Calculated properties

According to r²SCAN, hexagonal HfV4C3 (P63/mmc) (+2% axial strain in the [0001] direction) has a mean transverse strain of -0.387 %.
According to GGA-PBEsol, stannite-type CFTSe (-1.5% axial strain in the [110] direction) has a mean transverse strain of 0.535 %.